YAlAs2 in P4/mmm; PBEsol; bulk modulus K: 78 GPa
SnGe3Se3Te in P4/mmm, #123; MACE-MPA-0 (machine-learned potential); bulk modulus K: 55 GPa
In4AsP3 in P-43m; PBE; bulk modulus K: 57 GPa
Rb2TaNbO6 in P4/mmm; r²SCAN; bulk modulus K: 198 GPa